DFT results

formula; system; theory; remark; ground-state Bader charge of Zr [e]; Zr Bader charge (core-hole state, incl. hole charge) [e]
hydroxylated monoclinic ZrO2(-111), with 4.5 bridging OH per nm²; "surface Zr atom (bonded to 6 O, and to O of the adsorbate; 1.2 Å below the adsorbate-free surface's top heavy atom) beside intact adsorbed SiMe3(OMe), coverage 0.75 per nm²"; r2SCAN on r2SCAN+rVV10 geometries; a bond of the surface opens; 2.68; 2.72